With transition-state theory on HSE06-D3(BJ)//r²SCAN+rVV10, we obtain for Mo(CO)6 adsorbed on a full inhibitor layer of trimethoxy(propyl)silane (bound by Si(nPr)(OMe)3 + H* → SiC5H13O2* + CH4O; 2.8 per nm²), less one molecule per cell, on a-SiO2 (4.1 OH/nm²) (10 Pa gas pressure, 1.45 nm² cell) (remark: not checked against measurements; one patch of a glass that a learned potential made; the slab has a lower form; with estimated vibrations) a lg θeq for molecular adsorption at 250 °C, with no reactions considered of -6.2.